Simulation summary

## LiY<sub>3</sub>Si<sub>2</sub>O<sub>8</sub>F<sub>2</sub> (C2/c)
DFT-r2SCAN results
ΔH<sub>f</sub>: -3.6 eV/atom

## C<sub>3</sub>H<sub>6</sub>N<sub>2</sub>O<sub>4</sub> (P2<sub>1</sub>/c)
r²SCAN+rVV10 results
ΔH<sub>f</sub>: -0.4 eV/atom

## KTlFe2Cl8 (C2/m)
r²SCAN+U+rVV10 results
ΔH<sub>f</sub>: -1.3 eV/atom

## Rh<sub>5</sub>Ir (Cmmm)
DFT-r2SCAN results
ΔH<sub>f</sub>: 0.0 eV/atom

## W<sub>2</sub>Cr<sub>3</sub>B<sub>4</sub> (P2<sub>1</sub>/c)
DFT-r2SCAN results
ΔH<sub>f</sub>: -0.4 eV/atom

## YScMg<sub>3</sub> (P-1)
DFT-r2SCAN results
ΔH<sub>f</sub>: 0.0 eV/atom

## KCdBr<sub>2</sub>Cl (P2<sub>1</sub>/m)
r²SCAN+rVV10 results
ΔH<sub>f</sub>: -1.5 eV/atom

## K2NaTaTe4 (I-42m)
r²SCAN+rVV10 results
ΔH<sub>f</sub>: -0.9 eV/atom